| Formula | Symmetry | System | Theory | Remark | E_form [eV] |
|---|---|---|---|---|---|
| vacancy-ordered double perovskite rubidium hexaiodotellurate | P4/mnc, no. 128 | neutral Te monovacancy, relative to the pure elements, supercell of 36 atoms | HSE06 | doubtful: the cell, or its vacuum, may be too small for this result | 2.49 |
| HfN (hafnium nitride) | P6₃/mmc, no. 194 | neutral Hf monovacancy, supercell of 36 atoms, under nitrogen-rich conditions | HSE06 | doubtful: it includes the strain energy of another functional's geometry | 0.05 |
| Sr₂Sb₂O₂S₃ | C2/m, no. 12 | neutral O monovacancy, relative to the pure elements, supercell of 27 atoms | r2SCAN+rVV10 | - | 4.14 |
| CaAu₆Si₂ | P4/mmm, no. 123 | neutral Si monovacancy, relative to the pure elements, supercell of 36 atoms | MS1 | doubtful: it includes the strain energy of another functional's geometry | 1.35 |
| HfZr6In | P4/mmm | neutral In interstitial, 32-atom cell, from the pure elements | r2SCAN+SOC | doubtful: it includes the strain energy of another functional's geometry | 2.23 |
| NaLi₂Sb | Fm3̄m, no. 225 | neutral Na-on-Li antisite defect, relative to the pure elements, supercell of 32 atoms | MS0 | - | 0.64 |
| Mo₅Pt₄ | I4/mmm, no. 139 | neutral Pt monovacancy, supercell of 27 atoms, under molybdenum-rich conditions | r2SCAN | - | 2.70 |
| Bi₅S₇ | C2/m, no. 12 | neutral S monovacancy (site 2 of 4), supercell of 36 atoms, under sulfur-rich conditions | LDA | doubtful: it includes the strain energy of another functional's geometry | 1.24 |
| ordered K₀.₅Rb₀.₅UO₃ | Fm3̄m, no. 225 | neutral Rb monovacancy, relative to the pure elements, supercell of 40 atoms | SevenNet-l3i5 (machine-learned potential) | - | 1.71 |
| Sn4Ge4SeTe7 | P1 | neutral Sn vacancy (site 1 of 4), 32-atom cell, from the pure elements | SG4 | doubtful: it includes the strain energy of another functional's geometry | 1.09 |
| Pb2CdSnTe4 | R3m | neutral Pb-on-Te antisite (next to 3 Pb and 3 Sn), 32-atom cell, from the pure elements | HSE06 | doubtful: it includes the strain energy of another functional's geometry | 2.05 |
| Ti₅InGa₂ | I4/mcm, no. 140 | neutral Ga monovacancy, relative to the pure elements, supercell of 32 atoms | r2SCAN+D3(BJ)-ATM | - | 2.57 |
| YbRu₂Ge₂ | I4/mmm, no. 139 | neutral Yb monovacancy, relative to the pure elements, supercell of 25 atoms | r2SCAN | doubtful | 4.19 |
| ordered Cd₀.₇₅Zn₀.₂₅Se₀.₅Te₀.₅ | Pmm2, no. 25 | neutral Cd-on-Zn antisite defect, relative to the pure elements, supercell of 32 atoms | r2SCAN | - | -0.02 |
| V₆RuPd | Pm3̄, no. 200 | neutral vanadium-on-Ru antisite defect, relative to the pure elements, supercell of 32 atoms | r2SCAN+D3(BJ) | - | 1.06 |
| PtCu₃Al | R3m, no. 160 | neutral Pt-on-Cu antisite defect (next to 3 Al, 6 Cu and 3 Pt), relative to the pure elements, supercell of 35 atoms | PBEsol | - | -0.94 |
| BaSrPBr | R3m | neutral Sr vacancy, 28-atom cell, from the pure elements | MS0 | doubtful: it includes the strain energy of another functional's geometry | 4.44 |
| Y₂IrIn | P4/mmm, no. 123 | neutral Y-on-Ir antisite defect, relative to the pure elements, supercell of 32 atoms | r2SCAN | - | 2.73 |
| Pb₃Zr₂TiO₉ | Amm2, no. 38 | neutral Pb monovacancy (site 2 of 2), relative to the pure elements, supercell of 30 atoms | optB88-vdW | doubtful: it includes the strain energy of another functional's geometry | 4.98 |
| ordered Ga₀.₅Al₀.₅Sb | R3m, no. 160 | neutral interstitial Cu, relative to the pure elements, supercell of 32 atoms | HSE06 | doubtful: it includes the strain energy of another functional's geometry | 1.62 |
| TiTaCo₄Pt₂ | Pmm2, no. 25 | neutral Ti-on-Ta antisite defect, relative to the pure elements, supercell of 32 atoms | PET-OMat-S (machine-learned potential) | - | -0.61 |
| Zr₅C₂N₃ | I4/mmm, no. 139 | neutral C monovacancy, relative to the pure elements, supercell of 50 atoms | HSE06 | doubtful: it includes the strain energy of another functional's geometry | 1.36 |
| MgPt₆Sn | P4/mmm, no. 123 | neutral Pt-on-Sn antisite defect, relative to the pure elements, supercell of 32 atoms | PBEsol | - | 2.20 |
| Cd7ZnSe5Te3 | P3m1 | neutral Cd vacancy (site 6 of 7), 48-atom cell, from the pure elements | r2SCAN+D3(BJ) | doubtful: it includes the strain energy of another functional's geometry | 2.75 |
| Ni₇Sn₈ | P2/m, no. 10 | neutral Sn monovacancy (next to 5 Ni and 1 Sn), supercell of 30 atoms, under nickel-rich conditions | LDA | doubtful: it includes the strain energy of another functional's geometry | 1.97 |
| Ta5W2 | R-3m | neutral W vacancy, 28-atom cell, W-rich | PET-OMAD-S (machine-learned potential) | - | 2.94 |
| Ti₂AlC | R3m, no. 160 | neutral Al-on-Ti antisite defect (site 1 of 2), relative to the pure elements, supercell of 64 atoms | PBEsol | - | 1.86 |
| SnBiSe | P3m1 | neutral B interstitial, 24-atom cell, from the pure elements | MACE-MPA-0 (machine-learned potential) | doubtful: it includes the strain energy of another functional's geometry | 2.23 |
| K₄AuCuAs₂ | C2/m, no. 12 | neutral Cu self-interstitial, relative to the pure elements, supercell of 32 atoms | r2SCAN-L | doubtful: it includes the strain energy of another functional's geometry | 2.11 |
| ZrFe4Al8 | C2/m | neutral Fe-on-Al antisite (14-fold site), 26-atom cell, from the pure elements | HSE06 | doubtful: it includes the strain energy of another functional's geometry | 0.24 |
| ZrIrCo4 | F-43m | neutral Ir vacancy, 24-atom cell, from the pure elements | HSE06 | doubtful: it includes the strain energy of another functional's geometry | 1.86 |
| CsSrF₃ (cesium strontium fluoride) | P4/mbm, no. 127 | neutral Sr monovacancy, relative to the pure elements, supercell of 30 atoms | r2SCAN | - | 14.17 |